{"compound": "Na3HoCl6", "space_group": "R3, no. 146", "method": "r2SCAN, for one domain at 0 K", "size of the longitudinal piezoelectric coefficient d along c [pC/N]": 2.3}
{"compound": "K2Mo4O13", "space_group": "P6, no. 168", "method": "r2SCAN, for one domain at 0 K", "size of the longitudinal piezoelectric coefficient d along c [pC/N]": 37.6}
{"compound": "KLaBi2O6", "space_group": "R3, no. 146", "method": "r2SCAN, for one domain at 0 K", "size of the longitudinal piezoelectric coefficient d along c [pC/N]": 28.8}
{"compound": "Ba3Ga3Si2AsO14", "space_group": "P321, no. 150", "method": "r2SCAN, for one domain at 0 K", "size of the longitudinal piezoelectric coefficient d along c [pC/N]": 0.0}
{"compound": "magnesium hydride (MgH2)", "space_group": "R3, no. 146", "method": "r2SCAN, for one domain at 0 K", "size of the longitudinal piezoelectric coefficient d along c [pC/N]": 0.4}
{"compound": "BaMgSe2", "space_group": "Cmc2_1, no. 36", "method": "r2SCAN+rVV10, for one domain at 0 K", "size of the longitudinal piezoelectric coefficient d along c [pC/N]": 76.7}
{"compound": "Al(HF2)F2", "space_group": "Cccm", "method": "a symmetry test for piezoelectricity", "size of the longitudinal piezoelectric coefficient d along c [pC/N]": 0.0, "largest coupling k² of a plate's longitudinal thickness vibration [%]": 0.0, "largest longitudinal piezoelectric strain coefficient d [pC/N]": 0.0, "largest longitudinal piezoelectric stress coefficient e [C/m²]": 0.00, "largest longitudinal piezoelectric voltage coefficient g [mV m/N]": 0, "hydrostatic piezoelectric coefficient [pC/N]": 0.0}
{"compound": "InAlN2", "space_group": "Pmc21", "method": "r2SCAN, for one domain at 0 K", "size of the longitudinal piezoelectric coefficient d along c [pC/N]": 5.2}
{"compound": "Ce5Sm2O13", "space_group": "R3m, no. 160", "method": "r2SCAN, for one domain at 0 K", "size of the longitudinal piezoelectric coefficient d along c [pC/N]": 1.3}
{"compound": "Li2AlTeI3", "space_group": "Cm, no. 8", "method": "r2SCAN+rVV10, for one domain at 0 K", "size of the longitudinal piezoelectric coefficient d along c [pC/N]": 1.2}
{"compound": "betaII-lithium orthovanadate", "method": "r2SCAN, for one domain at 0 K", "size of the longitudinal piezoelectric coefficient d along c [pC/N]": 10.8}
{"compound": "K2NbO3(OH)", "space_group": "Cc, no. 9", "method": "r2SCAN, for one domain at 0 K", "size of the longitudinal piezoelectric coefficient d along c [pC/N]": 9.0}
{"compound": "Li4Al3Ge3O12I", "space_group": "P-43n", "method": "r2SCAN, for one domain at 0 K", "size of the longitudinal piezoelectric coefficient d along c [pC/N]": 0.0}
{"compound": "RbNaSiO3", "space_group": "Aea2, no. 41", "method": "r2SCAN, for one domain at 0 K", "size of the longitudinal piezoelectric coefficient d along c [pC/N]": 10.3}
{"compound": "Sr2Ge2TeO9", "space_group": "I222, no. 23", "method": "PBEsol, for one domain at 0 K", "size of the longitudinal piezoelectric coefficient d along c [pC/N]": 0.0}
{"compound": "BaNdGaO4", "space_group": "P2_12_12_1, no. 19", "method": "r2SCAN, for one domain at 0 K", "size of the longitudinal piezoelectric coefficient d along c [pC/N]": 0.0}
{"compound": "zinc-blende MgSe", "space_group": "F-43m", "method": "r2SCAN+rVV10, for one domain at 0 K", "size of the longitudinal piezoelectric coefficient d along c [pC/N]": 0.0}
{"compound": "NaAlSiS4", "space_group": "I-4", "method": "PBEsol, for one domain at 0 K", "size of the longitudinal piezoelectric coefficient d along c [pC/N]": 0.0}
{"compound": "rubidium germanium bromide (RbGeBr3)", "space_group": "R3m, no. 160", "method": "r2SCAN+rVV10, for one domain at 0 K", "size of the longitudinal piezoelectric coefficient d along c [pC/N]": 94.2}
{"compound": "zirconium titanate (ZrTiO4)", "space_group": "P2_12_12, no. 18", "method": "r2SCAN, for one domain at 0 K", "size of the longitudinal piezoelectric coefficient d along c [pC/N]": 0.0}
{"compound": "KHoTi2O6", "space_group": "Pbcm, no. 57", "method": "a symmetry test for piezoelectricity", "size of the longitudinal piezoelectric coefficient d along c [pC/N]": 0.0, "largest coupling of a longitudinal thickness vibration [%]": 0.0, "largest longitudinal piezoelectric strain coefficient [pC/N]": 0.0, "largest longitudinal piezoelectric stress coefficient [C/m²]": 0.00, "largest transverse coefficient e31,f of a clamped film [C/m²]": 0.00, "largest longitudinal piezoelectric voltage coefficient [mV m/N]": 0}
{"compound": "trisodium phosphate (Na3PO4)", "space_group": "Pmn2_1, no. 31", "method": "r2SCAN, for one domain at 0 K", "size of the longitudinal piezoelectric coefficient d along c [pC/N]": 12.8}
{"compound": "2H β-copper(I) thiocyanate", "method": "r2SCAN, for one domain at 0 K", "size of the longitudinal piezoelectric coefficient d along c [pC/N]": 0.2}
{"compound": "wurtzite lithium fluoride", "method": "PBEsol, for one domain at 0 K", "size of the longitudinal piezoelectric coefficient d along c [pC/N]": 31.2}